First-principles data

hydroxylated monoclinic HfO2(001), with 7.6 bridging OH per nm², F atom (bonded to 2 Hf of the surface) of reacted NF3 (split into NO (with O from the slab, on O) and 3 × F (on Hf)), coverage 0.95 per nm²
functional: r²SCAN ΔSCF on r²SCAN+rVV10 geometries
remark: not checked against measurements; other products may be lower
core-level F 1s binding-energy shift (relative to F bonded to N in gaseous NF3): -4.88 eV
initial-state part of the F 1s shift (relative to F bonded to N in gaseous NF3): -3.07 eV
final-state (screening) part of the F 1s shift (relative to F bonded to N in gaseous NF3): -1.81 eV